According to LC-ωPBE-D3(BJ)/SMD//B3LYP-D4, Si–C bond hydrolysis of the low-k SiCOH model cluster SiF3-CH3 in liquid water (2 further explicit waters, in pure water, an alternative to the lowest path found, associative path) (remark: this method missed its lab check) has a maximum Gibbs energy rise from the reactants or any minimum to a later transition state at 25 °C of 159.6 kJ/mol.